Computed values

Crystal  Space group  System  Functional  Remark  Result
Ti5Si3  P63/mcm, No. 193  Pt on the Si site, rich limits set by the pure elements or spontaneous vacancies, ignoring other compounds  DFT-r2SCAN  not checked against measurements; a lower electronic state may exist  heat of solution of bulk platinum at the Ti-rich limit -1.73 eV; heat of solution of bulk platinum at the Si-rich limit 0.45 eV
Kr + Rb system (two neutral atoms in free space)  -  lowest electronic state found, relative to the separate atoms  scalar-relativistic MP2  not checked against measurements  two-body interaction energy at 2.2 Å separation 4.338 eV; two-body interaction energy at 2.4 Å separation 2.259 eV; two-body interaction energy at 2.6 Å separation 1.165 eV; two-body interaction energy at 2.8 Å separation 0.602 eV; two-body interaction energy at 3 Å separation 0.318 eV; two-body interaction energy at 3.25 Å separation 0.153 eV
low-density amorphous InGaZnO4 (5.24 g/cm³)  -  O atom (bonded to 2 In and 1 Ga; 3.75 Å from the defect) at interstitial H (charge -1; as a hydroxyl; nearest metals Ga at 2.5 Å, In at 2.8 Å, Zn at 3.1 Å, Ga at 3.2 Å and Zn at 5.4 Å)  LAK on r2SCAN geometries  such values missed their lab check; a learned potential made the glass; it may ionize in a larger cell; metals trap two of the electrons, and in HSE06 such forms are almost never as stable as charge +1; includes a lasting rearrangement of the glass  ¹⁷O quadrupolar coupling constant C_Q 4.03 MHz
Si3Ge (P-4m2) with Al on 4.17% of the Si sites (1.5×10²¹ cm⁻³)  -  ordered alloy, periodic array of neutral dopants, site beside 2 Si and 2 Ge, at the undoped r2SCAN lattice, site symmetry mm2  DFT-r2SCAN  not checked against measurements; another form is close in energy, and other methods may prefer it  lattice strain parallel to c on releasing the cell constraint 0.266 %; stress-free strain perpendicular to c 0.235 %; dopant lattice expansion coefficient β = (Δa/a)/N 1.63 Å³; computed change in E_g due only to the lattice strain from the dopants 0.015 eV
aqueous cleavage of the Ge-O bond of Ge(GeH3)3-OH (a cluster model of germanium) by H2O2 (keeping its O-O bond)  -  3 further explicit waters, etchant at 1 mol/L, associative path  ωB97M-V/SMD//B3LYP-D4  this method missed its lab check  Gibbs free energy of activation ΔG‡ at 25 °C for the greatest climb from the reactants or any previously reached minimum 104.5 kJ mol⁻¹; lg(k/s⁻¹) per bond from Eyring theory at 25 °C and c(etchant) = 1 mol/L -5.5; log_10 of the per-bond second-order Eyring rate constant (M⁻¹ s⁻¹) at 25 °C in the dilute limit -5.5
polar o-phase (Pca21) HfO2 (001) film with 6 layers of metal ions and vacuum on both sides  -  polar axis c, 1×2 cell, with 2 × (OH⁻ added on the positive face and H⁺ added on the negative face), doped with 2 Sm for Hf and 1 O vacancy per 52 Å² cell, dopants in the outermost cation layer at the polarization's positive face  r2SCAN on r2SCAN+rVV10 geometries  not checked against measurements; includes a lasting rearrangement of the host; sensitive to the arrangement of H  change in vacuum-level offset upon doping (positive-polarization face minus negative-polarization face) -0.31 eV
Al2Y  Fd-3m, No. 227  native Y interstitial, having pushed one Al off its site  DFT-r2SCAN  -  Ω_rel (supercell size: 192 sites) 46.1 Å³; nearest defect atom–Al distance 2.93 Å
Cu-segregated Mo(001)/TiN(001) coincidence interface  -  one solute atom per 0.79 nm², matched at 8:9 surface cells, rotated by 45°, TiN strained by -0.7% and -0.7%  DFT-r2SCAN  not checked against measurements; an idealized interface, with no sites tried inside the TiN  lowest segregation energy, referenced to a substitutional site in bulk Mo (negative values favour segregation) -2.33 eV
the gas-phase ion-pair formation e⁻ + ZrF2(OH)2 → ZrF2(OH)⁺ + OH⁻ + e⁻  -  -  PBE0-D3(BJ)//ωB97X-D3(BJ)  not checked against measurements  thermochemical threshold at 0 K 11.09 eV
rutile SnO2  P42/mnm, No. 136  W on the Sn site, charge +2, no free-carrier scattering, 1e20 defects/cm³  r2SCAN + T-matrix and Boltzmann transport  this method missed its lab check on dopants that give free carriers; the defect's scattering is probably a little low; the change in the bonds probably reaches beyond the atoms calculated  κ_L (⊥ c, 300 K) 28.6 W/m-K; κ_L ∥ c at 300 K 40.6 W/m-K
gas-phase DEA channel Mo(OH)4 + e⁻ → Mo(OH)3 + OH⁻  -  -  ωB97M-V//ωB97X-D3(BJ)  not checked against measurements  thermochemical threshold at 0 K 1.87 eV
ZnMe2 adsorbed on α-cristobalite SiO2(101) with 2.4 OSiMe3 and 2.4 OH per nm²  -  coverage 0.61 per nm², intact  HSE06-D3//r2SCAN+rVV10  not checked against measurements; distant slab atoms move, so it may depend on the cell's size; one of several forms of this termination  adsorption energy (negative if bound) -0.65 eV
subsurface interstitial F under the Si-terminated tetragonal MoSi2(112) surface  -  the most weakly bound atom of an adsorbed layer of 4.8 F atoms/nm² (4 per cell), with the others left on the surface, most stable site up to 2.15 Å deep  r2SCAN+rVV10 on rescaled rev-vdW-DF2 geometries  the same calculation in rev-vdW-DF2 missed its lab check on pure metals; a host atom moved far off its site  energy difference ΔE with respect to F at the surface adsorption site 3.69 eV
amorphous oxide with a metal composition of In:Ga:Zn = 4:1:1  -  In atom (bonded to 5 O; 3.50 Å from the defect) at interstitial H (charge -1; as a hydroxyl; nearest metals In at 2.5 Å, Zn at 2.6 Å, In at 2.7 Å, In at 2.7 Å and In at 3.0 Å)  DFT-r2SCAN  not checked against measurements; a learned potential made the glass; it may ionize in a larger cell; metals trap two of the electrons, and in HSE06 such forms are almost never as stable as charge +1; without the cell's charged background, about 0.2 eV higher per unit of positive charge; with the core hole its sign may differ  In 1s binding energy shift in the initial-state approximation, relative to the In mean in the pristine film -0.41 eV; In 1s binding energy shift without final-state effects, relative to the same atom in the absence of the defect -0.05 eV
Si(100) 2×1 with both atoms of every dimer bearing one H  -  etch step (*Ge)(*Si)(*SiH)SiH + H(g) → (*Ge)(*Si)SiH2 + *SiH• (H• breaking the Si-Si dimer bond; Ge in place of one of the site's Si neighbours), 1.18 nm² cell  rev-vdW-DF2//r2SCAN+rVV10  not checked against measurements  E(product) − E(separated reactants) -1.36 eV
amorphous oxide with a metal composition of In:Ga:Zn = 3:2:1  -  Ga atom (bonded to 4 O and 1 H; to 5 O without the defect; 1.70 Å from the defect) at an O vacancy holding one H (charge -1; as H on metal; the missing O was bonded to 2 In and 2 Ga; nearest metals Ga at 2.0 Å, In at 2.1 Å, In at 2.2 Å, Ga at 2.2 Å and In at 3.5 Å)  DFT-r2SCAN  not checked against measurements; a learned potential made the glass; metals trap two of the electrons, and in HSE06 such forms are almost never as stable as charge +1; without the cell's charged background, about 0.2 eV higher per unit of positive charge; with the core hole its sign may differ  Ga 1s binding energy shift in the initial-state approximation, relative to the Ga mean in the pristine film 0.12 eV; Ga 1s binding energy shift without final-state effects, relative to the same atom in the absence of the defect 0.21 eV
Ir in place of one Sc atom 2.6 Å below the Al/Sc-terminated Al3Sc(111) surface  -  -  rev-vdW-DF2  -  Δz of Ir from the topmost clean-surface atoms (positive outward) -2.97 Å; displacement Δr of Ir from its nominal lattice site 0.49 Å; Ir–Al nearest-neighbour distance 2.49 Å; Bader charge on Ir -3.07 e; maximum host-atom displacement Δr_max 0.22 Å
surface-bound SiF2N(CH3)2 on silicon-terminated NiSi2(111)  -  -  r2SCAN+rVV10//rev-vdW-DF2  the same calculation in rev-vdW-DF2 missed its lab check  formation energy, gas references CH4, NH3, SiH4, HF and H2 -2.10 eV
gaseous WSF⁺  -  triplet, cation of: fluorosulfidotungsten  B2GP-PLYP-D3(BJ)//ωB97X-D3(BJ)  the singlet is spin-contaminated, so the true gap is probably about twice this; spin-contaminated  singlet–triplet electronic energy gap (E_S − E_T) 0.15 eV
baddeleyite-type HfO2  -  Fe on the Hf site, charge +2, spin 3, about C1 symmetry, nucleus: Hf with 7 O at 2.02 to 2.23 Å, 3.91 Å from the atom with the most spin  DFT-HSE06  hardly checked against measurements for such a metal; a lower, rearranged state exists; the isotropic part lacks core polarization  smallest-magnitude principal value of the ¹⁷⁷Hf hyperfine tensor -4.78 MHz; intermediate-magnitude principal value of the ¹⁷⁷Hf hyperfine tensor -5.05 MHz; principal component of A(¹⁷⁷Hf) with the largest absolute value -5.26 MHz
model native oxide of Mo: a-MoO3, 4.1 OH nm⁻²  -  reaction O-H* + HfCl4 → O-HfCl3* + HCl at a full inhibitor layer of 3-hexyne (bound by hexyne + H* → C6H11*; 2.7 per nm²), less one molecule per cell,, 1.46 nm² cell  r2SCAN+rVV10  not checked against measurements; a surface atom is drawn up, over an unknown barrier; one patch of a glass that a learned potential made  reaction energy including product desorption, relative to the separated reactants 0.01 eV
Σ37 (610)[001] symmetric tilt grain boundary in CsCl-type NiAl  -  -  RPBE  not checked against measurements  GBE (grain boundary energy) 0.904 J m⁻²
Te + Cs system (two neutral atoms in free space)  -  lowest electronic state found, positive if the Cs end is positive  scalar-relativistic r2SCAN  -  electric dipole moment μ(r = 0.8 Å) -0.33 D; electric dipole moment μ(r = 0.9 Å) 0.81 D; electric dipole moment μ(r = 1 Å) 1.26 D; electric dipole moment μ(r = 1.1 Å) 1.99 D; electric dipole moment μ(r = 1.2 Å) 2.56 D; electric dipole moment μ(r = 1.3 Å) 2.71 D
the reaction CH3OH* + F* → CH3O* + HF* on Mo(321)  -  -  optB88-vdW//rev-vdW-DF2  the same calculation in rev-vdW-DF2 missed its lab check  E_TS − E_IS, with the reactants adsorbed separately as the initial state 0.75 eV